r2SCAN predicts that Al10BZn6 (R-3m) has a density of 4.42 g/cm³, an energy above competing phases of 27 meV/atom, a cohesive energy of 2.98 eV/atom and a states at Fermi level of 0.31 per eV per atom.
r2SCAN gives TlScS2 (P63/mmc) a density of 5.61 g/cm³, an energy above competing phases of -21 meV/atom and a cohesive energy of 4.59 eV/atom.
HSE06 predicts that Al8CuLi7O16 (R-3m) has a density of 3.76 g/cm³ and an energy above competing phases of 62 meV/atom.
r2SCAN gives AgAlGa4Ti2 (P4/mmm) a density of 6.78 g/cm³, a cohesive energy of 3.73 eV/atom and a states at Fermi level of 0.37 per eV per atom.
HSE06 gives AcCrNaO6Tc (Cm) a density of 7.04 g/cm³ and an energy above competing phases of 56 meV/atom.
r²SCAN+rVV10 gives Cl2O3Si2 (I-42d) a density of 2.03 g/cm³, an energy above competing phases of 33 meV/atom and a cohesive energy of 5.44 eV/atom.
rev-vdW-DF2 gives Sb2Te3 (C2/m) a density of 6.30 g/cm³ and an energy above competing phases of 8 meV/atom. Experiment gives Sb2Te3 (R-3m) a density of 6.57 g/cm³.
r²SCAN+rVV10 gives Cd2LiTe4Tl (Pmn21) a density of 5.75 g/cm³, an energy above competing phases of 36 meV/atom and a cohesive energy of 2.59 eV/atom.
r2SCAN predicts that Fe3Sb2Ti2 (R3m) has a density of 7.89 g/cm³, an energy above competing phases of 101 meV/atom, a cohesive energy of 4.29 eV/atom and a states at Fermi level of 0.20 per eV per atom.
r2SCAN gives BaC6O6Zr9 (C2/m) a density of 5.66 g/cm³, an energy above competing phases of 69 meV/atom, a cohesive energy of 7.37 eV/atom and a states at Fermi level of 0.12 per eV per atom.
r²SCAN+rVV10 predicts that Ba28In24OSe19 (Cm) has a density of 5.54 g/cm³, an energy above competing phases of 39 meV/atom, a cohesive energy of 4.06 eV/atom and a states at Fermi level of 0.15 per eV per atom.
PBEsol predicts that N3SrTi2 (Immm) has a density of 5.10 g/cm³, an energy above competing phases of 42 meV/atom and a states at Fermi level of 0.34 per eV per atom.
r2SCAN predicts that GdAsO3 (Pnma) has a density of 6.48 g/cm³, an energy above competing phases of 67 meV/atom and a cohesive energy of 5.61 eV/atom.
r2SCAN predicts that AlO4V2 (P21/m) has a density of 4.49 g/cm³, an energy above competing phases of 68 meV/atom and a cohesive energy of 6.24 eV/atom.
r²SCAN+rVV10 predicts that Li3VO4 (P-43m) has a density of 2.73 g/cm³, an energy above competing phases of 25 meV/atom and a cohesive energy of 5.20 eV/atom.
r2SCAN predicts that AlAsBeCs2O8Ti (P21) has a density of 3.93 g/cm³, an energy above competing phases of 13 meV/atom and a cohesive energy of 5.36 eV/atom.
r2SCAN gives Bi4Nb10TcTeO36 (P1) a density of 6.32 g/cm³, an energy above competing phases of 14 meV/atom and a cohesive energy of 5.93 eV/atom.
r2SCAN predicts that CuIr2La3 (Pnma) has a density of 9.74 g/cm³, an energy above competing phases of 11 meV/atom, a cohesive energy of 5.61 eV/atom and a states at Fermi level of 0.53 per eV per atom.
r²SCAN+U+rVV10 gives MnScReO7 (P-3) a density of 5.22 g/cm³ and an energy above competing phases of -18 meV/atom.
r2SCAN gives CdInRhZr7 (P4/mmm) a density of 7.56 g/cm³, an energy above competing phases of 42 meV/atom, a cohesive energy of 5.16 eV/atom and a states at Fermi level of 0.82 per eV per atom.
r²SCAN+rVV10 gives Cu2Te4W (P-42m) a density of 6.88 g/cm³ and a cohesive energy of 3.85 eV/atom.
r2SCAN gives Si9O4N6 (P21) a density of 2.62 g/cm³, an energy above competing phases of 69 meV/atom and a cohesive energy of 5.94 eV/atom.
r2SCAN predicts that As2Mg2O7 (C2) has a density of 3.97 g/cm³, an energy above competing phases of -5 meV/atom and a cohesive energy of 4.69 eV/atom. Experiment gives As2Mg2O7 (thortveitite type, C2/m) a density of 4.004 g/cm³ (X-ray density).
r²SCAN+rVV10 predicts that BiLi3Sr2 (R-3m) has a density of 3.78 g/cm³, an energy above competing phases of 147 meV/atom, a cohesive energy of 2.24 eV/atom and a states at Fermi level of 0.41 per eV per atom.
r²SCAN+rVV10 predicts that BiScS2 (C2/c) has a density of 5.40 g/cm³, an energy above competing phases of 41 meV/atom, a cohesive energy of 4.65 eV/atom and a states at Fermi level of 0.12 per eV per atom.
r²SCAN+rVV10 predicts that HgZn3S4 (P-43m) has a density of 5.25 g/cm³, an energy above competing phases of 27 meV/atom and a cohesive energy of 3.03 eV/atom.
r2SCAN gives AsFe2Se3 (P21/c) a density of 7.20 g/cm³, an energy above competing phases of 93 meV/atom and a cohesive energy of 3.55 eV/atom.
r²SCAN+rVV10 predicts that As2Mo2Ta2W3 (I4/mmm) has a density of 14.17 g/cm³, an energy above competing phases of 99 meV/atom, a cohesive energy of 6.84 eV/atom and a states at Fermi level of 0.35 per eV per atom.
r2SCAN predicts that HfN3Sc2 (I4/mmm) has a density of 7.54 g/cm³, an energy above competing phases of 7 meV/atom, a cohesive energy of 6.95 eV/atom and a states at Fermi level of 0.17 per eV per atom.
r2SCAN gives BeGa23Ru8 (C2/m) a density of 7.23 g/cm³, an energy above competing phases of 42 meV/atom, a cohesive energy of 4.09 eV/atom and a states at Fermi level of 0.26 per eV per atom.
r²SCAN+rVV10 predicts that Zr3Be4Bi2 (P-3m1) has a density of 7.31 g/cm³, an energy above competing phases of 229 meV/atom, a cohesive energy of 4.45 eV/atom and a states at Fermi level of 0.47 per eV per atom.
r2SCAN predicts that As6Ge5O25 (R-3) has a density of 3.97 g/cm³, an energy above competing phases of 18 meV/atom and a cohesive energy of 4.41 eV/atom.